DFT results

KBeGaBr₄ (space group #11) | r²SCAN+rVV10 | ΔHf -1.21 eV atom⁻¹